{"compound": "low-density amorphous InGaZnO4 (4.75 g/cm³)", "system": "Ga atom (neighbours O at 1.81, 1.85 and 1.87 Å; H at 1.60 Å; nearest metal Zn at 2.84 Å; 1.6 Å from the defect) at an O vacancy holding one H (charge -1; as H on metal; the missing O was bonded to 2 In and 1 Ga; nearest metals Ga at 1.8 Å, In at 2.2 Å, Zn at 2.7 Å, Ga at 3.0 Å and In at 3.2 Å)", "method": "LAK on r2SCAN geometries", "remark": "such values missed their lab check; a learned potential made the glass; it may ionize in a larger cell; metals trap two of the electrons, and in HSE06 such forms are almost never as stable as charge +1", "nuclear quadrupole coupling constant C_Q of ⁷¹Ga [MHz]": -12.0, "electric field gradient asymmetry parameter": 0.73}